Computed values

hybrid DFT (HSE06) gives Ge on Al's site next to S on N's site in wurtzite AlN (P63mc) (charge -1, spin 1/2, about Cs symmetry, nucleus: N with 4 Al at 1.86 to 1.91 Å, 3.16 Å from the atom with the most spin) a ¹⁴N A-tensor eigenvalue of smallest magnitude of 17.3 MHz, an intermediate-magnitude principal value of the ¹⁴N hyperfine tensor of 17.4 MHz, a largest-magnitude principal value of the ¹⁴N hyperfine tensor of 21.9 MHz and a core contribution to A_iso(¹⁴N) of -1.11 MHz. rev-vdW-DF2 gives the reaction CH3OH* → CH3O* + H* on Mo(110) precovered with 3.6 PF3 per nm² (1.12 nm² cell) (remark: this method missed its lab check on clean surfaces' barriers) an ETS − EIS, with the adsorbed reactant as initial state of 0.44 eV, a reverse activation barrier from the separately adsorbed products of 1.84 eV and a transition-state destabilization relative to the clean surface, both energies referenced to the gas (positive = less stable) of -0.16 eV. LAK on r2SCAN geometries predicts that a Zn atom (bonded to 3 O; to 4 O without the defect; 1.82 Å from the defect) at an O vacancy (charge 0; the missing O was bonded to 4 Zn; nearest metals Zn at 1.8 Å, Zn at 1.8 Å, Zn at 1.9 Å, Zn at 3.0 Å and Ga at 3.3 Å) in amorphous Ga-Zn-O with Ga:Zn = 1:1 (remark: such values missed their lab check; a learned potential made the glass) has a zinc-67 quadrupolar coupling C_Q of 23.4 MHz. r2SCAN-D4//ωB97X-D3(BJ) gives gaseous Zr(NMe2)3(OSiH3) (name: tris(dimethylamido)(siloxo)zirconium) (remark: not checked against measurements; the ion is at best metastable) an EA_adiab of -0.22 eV and a VDE (anion) of 0.75 eV. HSE06-D3(BJ)//r2SCAN+rVV10 with a ωB97M-V cluster correction predicts that the reaction O-Al(iBu)2* → O-AlH(iBu)* + Me2C=CH2 (β-hydride elimination; following O-H* + Al(iBu)3 → O-Al(iBu)2* + isobutane; the grafted Al is bonded to one O and one OH of the surface) on (101) surface of α-cristobalite SiO2 with 4.9 Q³ silanols per nm² (periodic cell with a 1.63 nm² cross section) (remark: not checked against measurements) has a ΔE_rxn (to separated products) of 2.05 eV, a surface reaction energy before desorption of the gaseous product of 1.25 eV and a gaseous product desorption energy of 0.79 eV. HSE06 + one-dimensional multiphonon theory predicts that N_O in rutile germanium dioxide (total spin moment of 1 μB in the 0 charge state and 0 μB in the -1 charge state) (remark: from an extrapolated curve; other routes probably dominate; such values missed their lab check badly, and real capture can be far faster) has a direct MPE hole capture cross section at 300 K (initial charge -1) of 1.2e-15 cm², a direct MPE hole capture cross section at 150 K (initial charge -1) of 1.3e-15 cm², a direct MPE hole capture cross section at 450 K (initial charge -1) of 1.7e-15 cm², a direct multiphonon rate coefficient for hole capture at T = 300 K into the defect with initial charge q = -1 of 1.2e-08 cm³/s and an Ea(σp) near 300 K, q = -1 before capture of 0.01 eV. DFT-PBEsol predicts that wurtzite AlN with Ca on 16.7% of the cation sites and Hf on 16.7% of the cation sites ((0001) film at -1% biaxial strain, one quasi-random Al32Ca8Hf8N48 cell, uniform polarization reversal through the layered hexagonal structure) (remark: not checked against measurements) has a polarisation switching barrier of 331.4 meV per formula unit, an energy difference between the reversed and initial states at fixed dopant positions of -14.0 meV per formula unit and a Ps along c (ΔP/2) of 117.2 μC cm⁻². optB88-vdW on rev-vdW-DF2 geometries predicts that an ordered monolayer of the phosphonic acid C6H2F5O3P (R-PO(OH)2 → RPO3H* + ½ H2, R = pentafluorophenyl) on bare NiAl(110) (3.46 molecules per nm², 2 per cell) (remark: not checked against measurements; noisy by about 0.05 eV) has a Φ_bare of 4.89 eV.